First-principles data

monoclinic Au<sub>5</sub>Sn<sub>2</sub>Sb<sub>2</sub> (C2/m) / r²SCAN+rVV10 / unscreened Drude plasma frequency ħω_p: 4.75 eV / minimum Drude plasma frequency over polarization directions: 3.69 eV / energy of the lowest-lying plasmon: 11.29 eV / LSPR quality factor −ε′/ε″ (λ = 633 nm): 0.31 / opaque-surface solar absorptance α<sub>sol</sub>: 34 % / T<sub>vis</sub> of a 10 nm film: 19 %